Calculated properties

| Formula | Space group | Method | Result |
|---|---|---|---|
| KLuCr2O8 | P-3m1, #164 | r2SCAN shifted to the HSE06 gap | ordinary index no at 589 nm (E ⊥ c) 2.01; c-axis refractive index at 589 nm 2.03 |
| AuScS2 | C2/c, #15 | r2SCAN shifted to the HSE06 gap | refractive index nb at 589 nm 2.89; n at 589 nm along the indicatrix axis 11° from the crystallographic c axis 2.98; principal refractive index at 589 nm (27° from a) 3.25 |
| RbNa2Sn2Cl7 | Imm2 | r2SCAN+rVV10 shifted to the HSE06 gap | refractive index along the a axis at 589 nm 2.31; refractive index nb at 589 nm 2.10; c-axis refractive index at 589 nm 2.12 |
| Np(PO4)Cl | C2/m, #12 | r2SCAN shifted to the HSE06 gap | refractive index nb at 589 nm 1.84; refractive index (589 nm, nearly ⊥ ab plane) 1.92; principal refractive index at 589 nm (7° from a) 2.02 |
| ZrWO4 | I41/amd | r2SCAN+U shifted to the HSE06 gap | ordinary index no at 589 nm (E ⊥ c) 2.46; c-axis refractive index at 589 nm 2.47 |
| titanium tetrafluoride | Pnma, #62 | r2SCAN+rVV10 shifted to the HSE06 gap | refractive index along the a axis at 589 nm 1.66; refractive index nb at 589 nm 1.53; c-axis refractive index at 589 nm 1.66 |
| SrPtO3 | Cmcm, #63 | r2SCAN shifted to the HSE06 gap | refractive index along the a axis at 589 nm 2.58; refractive index nb at 589 nm 2.32; c-axis refractive index at 589 nm 2.68 |
| C12H16N2NiO8 | P-1, #2 | r2SCAN+rVV10 shifted to the HSE06 gap | index of refraction at 589 nm along a principal axis tilted 7° from b 1.53; principal refractive index at 589 nm (29° from a) 1.84; n at 589 nm along the indicatrix axis 41° from the crystallographic c axis 1.89 |
| Rb2PaI4Cl2 | C2/m | r2SCAN+rVV10 shifted to the HSE06 gap | n at 589 nm along the indicatrix axis 48° from the crystallographic c axis 1.79; principal refractive index at 589 nm (39° from a) 1.86; refractive index nb at 589 nm 1.88 |
| WO(PO4) | C2/c | r2SCAN+U shifted to the HSE06 gap | index of refraction for 589 nm light polarized perpendicular to the bc-plane 2.02; refractive index nb at 589 nm 2.06; c-axis refractive index at 589 nm 2.27 |
| Cu6NbVSe8 | P-42m, #111 | r2SCAN shifted to the HSE06 gap | ordinary index no at 589 nm (E ⊥ c) 3.24; c-axis refractive index at 589 nm 3.22 |
| PbRhIO6 | P312, #149 | r2SCAN shifted to the HSE06 gap | ordinary index no at 589 nm (E ⊥ c) 2.46; c-axis refractive index at 589 nm 2.25 |